compound, space group, theory, maximum Stoner factor
CaYIr4, F-43m, linear response in LDA, 0.57
Sc3O2S2, R-3m, linear response in LDA, 0.43
LuS, P-6m2, linear response in LDA, 1.08